DFT results

the gas-phase dissociative ionization e⁻ + Si(iBu)F3 → SiF3 + iBu⁺ (rearranged) + 2 e⁻ was studied in ωB97M-V//ωB97X-D3(BJ) (remark: not checked against measurements), where its thermodynamic threshold (T = 0 K) equals 10.65 eV. Within HSE06 ΔSCF on r2SCAN+rVV10 geometries, a C atom (bonded to O and Co) of intact adsorbed CoCp(CO)2 on bare amorphous InGaZnO<sub>4</sub> substrate (coverage 0.86 × 10¹⁴ cm⁻²) (remark: not checked against measurements; one small patch, and a learned potential made the glass; a bond of the surface opens; less sure, as electrons probably drifted into a level that the hole pulls down) is found to have a core-level C 1s binding-energy shift (relative to C bonded to O and Co in gaseous CoCp(CO)2) of 0.30 eV. Mn hopping between interstitial positions in baddeleyite-type HfO<sub>2</sub> (path: the lowest for long-range travel along one line, charge +2) was studied in PBEsol (remark: a change of spin could lower the barrier; not checked against measurements), where its E<sub>m</sub> equals 3.26 eV and its ΔV<sub>m</sub> (> 0 if the migration barrier rises under compression) equals 8.6 Å^3. The ligand transfer O* + NbF5 → O-NbF4* + F*, which hands F to a top Mo atom (originally bonded to 6 O) on pristine α-MoO<sub>3</sub>(010) (surface area of 1.29 nm² per cell) was studied in r2SCAN+rVV10 (remark: not checked against measurements; a higher saddle may lie on the way; a lower path may exist; the slab may be too thin), where its activation energy E<sub>a</sub>, referenced to the adsorbed state equals 0.94 eV, its transition-state energy relative to the separated reactants equals 0.22 eV, its backward reaction barrier equals 0.32 eV and its effective activation energy E<sub>a</sub>,eff (largest uphill climb from any state to a later one) equals 0.94 eV. One triplet O2 molecule in a-HfSiO<sub>4</sub> (passing through a ring of 2 Hf, 6 Si and 8 O at one cell's bottleneck, centered 1.45 Å from the nearest atom of the glass before gas insertion, closest approach O to O 2.42 Å) was studied in transition-state theory on r2SCAN+rVV10 (remark: not checked against measurements; a learned potential made the glass; bonds of the glass change; the search can miss sites where the gas takes an electron or reacts; uncertain by an order of magnitude or more; a real film may be far more permeable), where its common logarithm of that cell's permeation coefficient in mol/(m s Pa) for a dilute gas at 25 °C equals -28.3, its common logarithm of that cell's permeation coefficient in mol/(m s Pa) for a dilute gas at 200 °C equals -23.4, its common logarithm of that cell's permeation coefficient in mol/(m s Pa) for a dilute gas at 400 °C equals -20.8 and its common logarithm of that cell's permeation coefficient in mol/(m s Pa) for a dilute gas at 900 °C equals -18.1. an intermediate of the gas-phase ligand exchange MoO2I2 + BH3 → MoH(O)2I + BH2I (singlet, with both the old and the new bonds) was studied in PBE0-D3(BJ)//ωB97X-D3(BJ) (remark: not checked against measurements), where its enthalpy at 298 K with respect to the infinitely separated reactants equals -67.0 kJ mol⁻¹. the dissociation of adsorbed CH<sub>3</sub>CH<sub>2</sub>NHCH<sub>3</sub> into adsorbed CH<sub>3</sub>CHNHCH<sub>3</sub> and H on Ru(10-15) was studied in rev-vdW-DF2, where its d<sub>TS</sub>(C-H), breaking bond equals 1.48 Å, its absolute value of the transition-state imaginary frequency, frozen slab equals 860 cm-1, its total net Bader charge of the adsorbed species in the TS geometry equals -0.01 e and its zero-point energy contribution to the forward activation barrier equals -0.17 eV. Within r2SCAN on PBEsol geometries, Mo-site Ir impurity at the screw dislocation (b = 1/2⟨111⟩) in cubic Mo [Im-3m, no. 229] (slip vector 1/2⟨111⟩, line sense along ⟨111⟩, one defect per 8.1 Å of dislocation length) (remark: this method missed its lab check in other metals) is found to have a defect–dislocation binding energy, positive for attraction of 0.78 eV.